CaReF6 in R-3, rhombohedral, under uniaxial strain of -2.4% in the [0001] direction | B1WC (remark: doubtful: the cell may not be fully relaxed) | threshold energy for strong absorption (10 per micrometer): 7.615 eV | optical reflectance for 589 nm light: 3.220 % | refractive index at 589 nm: 1.437 | refractive index at 193 nm: 1.582 | extinction coefficient κ (λ = 193 nm): 0.002
SrGa2P2 in P63/mmc, hexagonal, in the unit cell of SrAl2P2 | TM | threshold energy for strong absorption (10 per micrometer): 1.974 eV | optical reflectance for 589 nm light: 40.88 % | refractive index at 589 nm: 4.409 | extinction coefficient κ (λ = 589 nm): 0.756 | refractive index at 193 nm: 1.045 | extinction coefficient κ (λ = 193 nm): 2.393
SbN9 in R-3 | GW (G0W0 from HSE06) | threshold energy for strong absorption (10 per micrometer): 5.991 eV | optical reflectance for 589 nm light: 11.01 % | refractive index at 589 nm: 1.993 | extinction coefficient κ (λ = 589 nm): 0.000 | refractive index at 193 nm: 3.410 | extinction coefficient κ (λ = 193 nm): 0.529
cesium lead tribromide in P4/mbm, tetragonal | TASK | threshold energy for strong absorption (10 per micrometer): 4.029 eV | optical reflectance for 589 nm light: 9.450 % | refractive index at 589 nm: 1.888 | extinction coefficient κ (λ = 589 nm): 0.000 | refractive index at 193 nm: 1.217 | extinction coefficient κ (λ = 193 nm): 0.857
Li2TaBiO6 in R3 | DD-RSH-CAM | threshold energy for strong absorption (10 per micrometer): 4.316 eV | optical reflectance for 589 nm light: 13.76 % | refractive index at 589 nm: 2.179 | extinction coefficient κ (λ = 589 nm): 0.000 | refractive index at 193 nm: 1.919 | extinction coefficient κ (λ = 193 nm): 0.562
Pb6S2SeTe3 in C2/m, monoclinic, (001) in-plane biaxial strain of +1.5%, no out-of-plane cell relaxation | MN12-SX | threshold energy for strong absorption (10 per micrometer): 2.037 eV | optical reflectance for 589 nm light: 48.85 % | refractive index at 589 nm: 5.567 | extinction coefficient κ (λ = 589 nm): 0.636 | refractive index at 193 nm: 0.779 | extinction coefficient κ (λ = 193 nm): 1.577
ZnIn2S2TeSe in P1, triclinic | DFT-r2SCAN | threshold energy for strong absorption (10 per micrometer): 2.554 eV | optical reflectance for 589 nm light: 24.93 % | refractive index at 589 nm: 2.984 | extinction coefficient κ (λ = 589 nm): 0.163 | refractive index at 193 nm: 1.954 | extinction coefficient κ (λ = 193 nm): 1.940
Hf2TeSeH2Br2 in Pm, monoclinic | r²SCAN+D3(BJ) | threshold energy for strong absorption (10 per micrometer): 2.339 eV | optical reflectance for 589 nm light: 29.96 % | refractive index at 589 nm: 3.418 | extinction coefficient κ (λ = 589 nm): 0.034 | refractive index at 193 nm: 2.077 | extinction coefficient κ (λ = 193 nm): 1.633
K2CuAuCl6 in I4/mmm, tetragonal | DFT-PBEsol (remark: doubtful: two programs disagree under PBEsol) | threshold energy for strong absorption (10 per micrometer): 0.424 eV | refractive index at 589 nm: 1.177 | extinction coefficient κ (λ = 589 nm): 1.167
ordered Sc0.25Al0.75N in Amm2, orthorhombic, chemically ordered, Amm2 | DFT-HSE06 | threshold energy for strong absorption (10 per micrometer): 5.348 eV | optical reflectance for 589 nm light: 13.40 % | refractive index at 589 nm: 2.155 | extinction coefficient κ (λ = 589 nm): 0.000 | refractive index at 193 nm: 2.849 | extinction coefficient κ (λ = 193 nm): 1.051
SiSSe in P21/c, monoclinic, under uniaxial strain of +1% in the [001] direction | r²SCAN+D3(BJ) | threshold energy for strong absorption (10 per micrometer): 3.811 eV | optical reflectance for 589 nm light: 17.87 % | refractive index at 589 nm: 2.465 | extinction coefficient κ (λ = 589 nm): 0.000 | refractive index at 193 nm: 2.476 | extinction coefficient κ (λ = 193 nm): 1.575
SnGe3Se3Te in Amm2, +2% biaxial strain in the (100) plane | TASK | threshold energy for strong absorption (10 per micrometer): 1.187 eV | optical reflectance for 589 nm light: 59.87 % | refractive index at 589 nm: 5.434 | extinction coefficient κ (λ = 589 nm): 3.574 | refractive index at 193 nm: 1.009 | extinction coefficient κ (λ = 193 nm): 1.868
magnesium orthogermanate in C2/m, monoclinic | mTASK | threshold energy for strong absorption (10 per micrometer): 6.620 eV | optical reflectance for 589 nm light: 6.365 % | refractive index at 589 nm: 1.675 | extinction coefficient κ (λ = 589 nm): 0.000 | refractive index at 193 nm: 1.891 | extinction coefficient κ (λ = 193 nm): 0.136 [expt.: Mg2GeO4 (spinel, Fd-3m): refractive index 1.768 (at 589 nm)]
YbI2 in Pnnm | MS2 | threshold energy for strong absorption (10 per micrometer): 4.861 eV | optical reflectance for 589 nm light: 12.08 % | refractive index at 589 nm: 2.065 | extinction coefficient κ (λ = 589 nm): 0.000 | refractive index at 193 nm: 2.281 | extinction coefficient κ (λ = 193 nm): 1.615
MgPb3Se3Te in Pmm2 | DFT (LDA) | threshold energy for strong absorption (10 per micrometer): 1.316 eV | optical reflectance for 589 nm light: 57.70 % | refractive index at 589 nm: 5.816 | extinction coefficient κ (λ = 589 nm): 2.924 | refractive index at 193 nm: 1.349 | extinction coefficient κ (λ = 193 nm): 1.609
Sn3Pb5O8 in I4mm, tetragonal | DFT-PBEsol (remark: doubtful) | threshold energy for strong absorption (10 per micrometer): 2.558 eV
Sn3HfS3Se5 in P3m1, -2% biaxial strain in the (0001) plane | DFT-HSE06 | threshold energy for strong absorption (10 per micrometer): 2.405 eV | optical reflectance for 589 nm light: 30.21 % | refractive index at 589 nm: 3.437 | extinction coefficient κ (λ = 589 nm): 0.116 | refractive index at 193 nm: 2.465 | extinction coefficient κ (λ = 193 nm): 2.304
SbNO2F6 in Cmmm, orthorhombic, at 2 GPa | rev-vdW-DF2 | threshold energy for strong absorption (10 per micrometer): 4.175 eV | optical reflectance for 589 nm light: 6.424 % | refractive index at 589 nm: 1.679 | extinction coefficient κ (λ = 589 nm): 0.000 | refractive index at 193 nm: 1.917 | extinction coefficient κ (λ = 193 nm): 0.350
YTiTa2O8 in P2, monoclinic | SCAN+rVV10 | threshold energy for strong absorption (10 per micrometer): 4.455 eV | optical reflectance for 589 nm light: 15.08 % | refractive index at 589 nm: 2.253 | extinction coefficient κ (λ = 589 nm): 0.175 | refractive index at 193 nm: 2.362 | extinction coefficient κ (λ = 193 nm): 1.327
ordered Cd0.25Mg0.75Te in Pmm2, orthorhombic | HSE03 | threshold energy for strong absorption (10 per micrometer): 3.327 eV | optical reflectance for 589 nm light: 19.50 % | refractive index at 589 nm: 2.582 | extinction coefficient κ (λ = 589 nm): 0.000 | refractive index at 193 nm: 2.130 | extinction coefficient κ (λ = 193 nm): 2.164
tin(II) telluride in Pnma, orthorhombic | DFT-r2SCAN | threshold energy for strong absorption (10 per micrometer): 1.282 eV | optical reflectance for 589 nm light: 53.11 % | refractive index at 589 nm: 4.799 | extinction coefficient κ (λ = 589 nm): 2.704 | refractive index at 193 nm: 0.963 | extinction coefficient κ (λ = 193 nm): 1.836 [expt.: SnTe (Fm-3m): refractive index 6.5]
silicon carbide in P3m1, trigonal, +0.75% [11-20]/[0001] shear strain | DFT-r2SCAN | threshold energy for strong absorption (10 per micrometer): 5.092 eV | optical reflectance for 589 nm light: 20.35 % | refractive index at 589 nm: 2.644 | extinction coefficient κ (λ = 589 nm): 0.000 | refractive index at 193 nm: 3.898 | extinction coefficient κ (λ = 193 nm): 1.174 [expt.: unstrained SiC (6H, P63mc): refractive index 2.655]
Sr2LuInTe4 in P2/m, monoclinic | DFT-HSE06 | threshold energy for strong absorption (10 per micrometer): 2.340 eV | optical reflectance for 589 nm light: 29.55 % | refractive index at 589 nm: 3.363 | extinction coefficient κ (λ = 589 nm): 0.239 | refractive index at 193 nm: 1.310 | extinction coefficient κ (λ = 193 nm): 2.319
SbNbO4 in C2/c | DFT-r2SCAN | threshold energy for strong absorption (10 per micrometer): 2.666 eV | optical reflectance for 589 nm light: 22.62 % | refractive index at 589 nm: 2.814 | extinction coefficient κ (λ = 589 nm): 0.000 | refractive index at 193 nm: 2.081 | extinction coefficient κ (λ = 193 nm): 1.513 [expt.: SbNbO4 (stibiocolumbite, Pna21): refractive index 2.3977 (at 589 nm, least principal value, natural mineral, may contain Ta)]
antimony(III) oxide in P63mc, hexagonal, at 12 GPa | DFT-HSE06 | threshold energy for strong absorption (10 per micrometer): 2.869 eV | optical reflectance for 589 nm light: 26.51 % | refractive index at 589 nm: 3.113 | extinction coefficient κ (λ = 589 nm): 0.164 | refractive index at 193 nm: 2.588 | extinction coefficient κ (λ = 193 nm): 1.800 [expt.: Sb2O3 (senarmontite, Fd-3m) at ambient pressure: refractive index 2.1 (at 589 nm)]
Cs2LiAlH6 in Fm-3m, cubic, in the unit cell of Rb2LiAlH6 | LAK | threshold energy for strong absorption (10 per micrometer): 5.191 eV | optical reflectance for 589 nm light: 11.09 % | refractive index at 589 nm: 1.998 | extinction coefficient κ (λ = 589 nm): 0.000 | refractive index at 193 nm: 2.708 | extinction coefficient κ (λ = 193 nm): 1.162
Ga4AlP2As3 in Imm2, orthorhombic, +2.4% isotropic strain within the (010) plane | r²SCAN+rVV10 | threshold energy for strong absorption (10 per micrometer): 2.360 eV | optical reflectance for 589 nm light: 34.49 % | refractive index at 589 nm: 3.830 | extinction coefficient κ (λ = 589 nm): 0.240 | refractive index at 193 nm: 1.347 | extinction coefficient κ (λ = 193 nm): 2.749
Sn2SeTe in Cm | B3LYP | threshold energy for strong absorption (10 per micrometer): 1.833 eV | optical reflectance for 589 nm light: 47.21 % | refractive index at 589 nm: 5.234 | extinction coefficient κ (λ = 589 nm): 0.893 | refractive index at 193 nm: 1.191 | extinction coefficient κ (λ = 193 nm): 2.465
Cd4Hf3SnO12 in P-1, triclinic | DFT-HSE06 | threshold energy for strong absorption (10 per micrometer): 4.990 eV | optical reflectance for 589 nm light: 11.93 % | refractive index at 589 nm: 2.055 | extinction coefficient κ (λ = 589 nm): 0.000 | refractive index at 193 nm: 2.547 | extinction coefficient κ (λ = 193 nm): 0.440
ordered HgSe0.75S0.25 in P-1, triclinic | r²SCAN+D3(BJ) | threshold energy for strong absorption (10 per micrometer): 2.586 eV | refractive index at 589 nm: 3.425 | extinction coefficient κ (λ = 589 nm): 0.183 | refractive index at 193 nm: 1.156 | extinction coefficient κ (λ = 193 nm): 1.947
Ag2InGaGeO6 in C2, monoclinic | DFT-HSE06 | threshold energy for strong absorption (10 per micrometer): 4.794 eV | optical reflectance for 589 nm light: 10.79 % | refractive index at 589 nm: 1.979 | extinction coefficient κ (λ = 589 nm): 0.000 | refractive index at 193 nm: 2.310 | extinction coefficient κ (λ = 193 nm): 1.076
Tl4CdHgSi2S8 in P-42m | DFT-HSE06 | threshold energy for strong absorption (10 per micrometer): 2.716 eV | optical reflectance for 589 nm light: 24.00 % | refractive index at 589 nm: 2.921 | refractive index at 193 nm: 2.147 | extinction coefficient κ (λ = 193 nm): 2.032